Simulation summary

When MgCdZn2Si2O8 (C2/m, monoclinic) is calculated with MACE-MPA-0 (machine-learned potential), the shear sound speed (polycrystalline) is 3.575 km/s and the elastic-constant Debye temperature TD is 543.5 K.